| Compound | Space group | Theory | Mean Bader basin volume (Hf) [Å³] | Mean Bader basin volume (Ir) [Å³] | Mean Bader basin volume (Sn) [Å³] |
|---|---|---|---|---|---|
| HfIr4Sn6 | I-42m | DFT (r2SCAN) | 16.9 | 23.1 | 20.4 |